theta-Al2O3, interstitial S diffusion, path: the lowest for long-range travel along one line, charge 0 by DFT-r2SCAN (remark: not checked against measurements) => minimum eigenvalue of ΔP_ij = P_ij(saddle) − ⟨P_ij(ground state)⟩, averaged over orientations, P being the elastic dipole tensor (positive for expansion) -1.6 eV, ΔP_2 (ΔP_1 ≤ ΔP_2 ≤ ΔP_3), principal values of the saddle-point elastic dipole minus the orientation-averaged ground-state dipole, positive = expansive -1.1 eV, largest principal value of the saddle-point elastic dipole tensor relative to the orientationally averaged ground-state dipole tensor (positive for lattice expansion) 13.3 eV
3C-SiC, (B_{Si}–B_{Si}) defect complex, 3C polytype, charge -1, spin 1/2, about Cs symmetry, nucleus: Si with 4 C at 1.87 to 1.90 Å, 1.87 Å from the atom with the most spin, mean of 2 alike by r²SCAN on HSE06 geometries => net spin within the atom's Voronoi cell 0.008 electrons
hydroxylated anatase TiO2(001) surface with a terminal OH density of 4.7 nm⁻², reaction OH* + tBuOH → OtBu* + H2O (surface group's replacement), 1.28 nm² simulation cell by transition-state theory on HSE06-D3(BJ)//r²SCAN+rVV10 (remark: not checked against measurements; the products lie above the transition state) => common logarithm of the rate constant in s⁻¹ for the adsorbed reactant to cross the barrier at 100 °C 7.9, common logarithm of the rate constant in s⁻¹ for the adsorbed reactant to cross the barrier at 200 °C 9.0, common logarithm of the rate constant in s⁻¹ for the adsorbed reactant to cross the barrier at 300 °C 9.7, common logarithm of the rate constant in s⁻¹ for the adsorbed reactant to cross the barrier at 400 °C 10.2
α-cristobalite SiO2(101) surface with 4.9 single silanol groups/nm², reaction Si-O-H* + ZrCl4 → Si-O-ZrCl3* + HCl (next cycle's ligand exchange; following O-H* + SiCl4 → O-SiCl3* + HCl and then O-SiCl3* + H2O → O-SiCl2(OH)* + HCl and then O-SiCl2(OH)* + H2O → O-SiCl(OH)2* + HCl and then O-SiCl(OH)2* + H2O → O-Si(OH)3* + HCl; the grafted Si is bonded to one O of the surface), computational cell spanning 1.63 nm^2 by r²SCAN+rVV10 (remark: not checked against measurements) => adsorption energy E_ads of the reactant (negative = exothermic) -1.46 eV, E(separated products) − E(separated reactants) -0.55 eV, reaction energy ΔE_r before product desorption, referenced to the separated reactants -0.92 eV, desorption energy of the gas-phase product 0.37 eV